First-principles data

MgZn7Se8 in F-43m, C_Se defect, ordered alloy, 16e site, 3 Zn + 1 Mg neighbours at a mean 2.47 Å | DD-RSH-CAM | acceptor level (0/-) above Ev 1.05 eV | acceptor level (0/-) below Ec 2.16 eV | double acceptor level (-/2-) above Ev 2.30 eV | double acceptor level (-/2-) below Ec 0.90 eV
amorphous Ga-Zn mixed oxide with a molar Ga-to-Zn ratio of 2:1, Ga atom (neighbours O at 1.83, 1.83 and 1.94 Å; H at 1.60 Å; nearest metal Zn at 2.80 Å; 1.6 Å from the defect) at an O vacancy holding one H (charge +1; as H on metal; the missing O was bonded to 2 Ga and 2 Zn; nearest metals Ga at 2.2 Å, Zn at 2.4 Å, Ga at 2.4 Å, Zn at 2.6 Å and Ga at 3.5 Å) | LAK ΔSCF on r2SCAN geometries (remark: not checked against measurements; a learned potential made the glass; without the cell's charged background, about 0.2 eV higher per unit of positive charge) | ΔBE(Ga 2p) relative to the Ga mean in the defect-free film 0.00 eV